{"formula": "orthorhombic La2Ni2Au", "sg": "Cmmm", "case": "Ba-on-La substitution, 25% Ba substitution", "xc": "DFT (PBEsol)", "DOS within ~0.4 eV of EF [states/eV per atom]": 0.738}
{"formula": "V2Pt2SSe7", "sg": "Pm", "case": "neutral Se vacancy (site 6 of 7), 24-atom cell", "xc": "r2SCAN+D3(BJ)", "DOS within ~0.4 eV of EF [states/eV per atom]": 0.283, "spin polarization near EF [%]": 32.15, "net spin magnetic moment per cell [μ_B]": 2, "maximum site-projected spin moment [μ_B]": 1.277}
{"formula": "Ti5Ge3", "sg": "P-31m", "case": "Sn substituting for Ge, 1 in 18", "xc": "optB88-vdW", "DOS within ~0.4 eV of EF [states/eV per atom]": 0.795}
{"formula": "orthorhombic CaPdPtGe2", "sg": "Cmme", "case": "Si-on-Ge substitution (5-fold site), 1 in every 12 substituted", "xc": "DFT (PBEsol)", "DOS within ~0.4 eV of EF [states/eV per atom]": 0.481}